According to HSE06 on r²SCAN geometries, an In atom (bonded to 6 O; 3.48 Å from the defect) at interstitial H (charge +1; as a hydroxyl; nearest metals In at 2.4 Å, Zn at 2.5 Å, Zn at 2.6 Å, In at 2.6 Å and Ga at 2.7 Å) in glassy InGaZnO₄ (remark: such values missed their lab check, which had only other elements; a learned potential made the glass) has a ¹¹⁵In C_Q of 205 MHz.
At the PBEsol level, polar orthorhombic (Pca21) Hf0.5Zr0.5O2 with Gd on 6.25% of the cation sites and compensating vacancies on 1.56% of the O sites ((111) film at -3% biaxial strain, one quasi-random Hf15Zr15Gd2O63 cell, uniform polarization reversal through the tetragonal structure) (remark: not checked against measurements) shows a ferroelectric switching barrier of 36.0 meV per formula unit, an energy of the switched state relative to the initial state, with the dopant sites unchanged of 25.8 meV per formula unit and a P_s along c (ΔP/2) of 52.0 μC/cm2.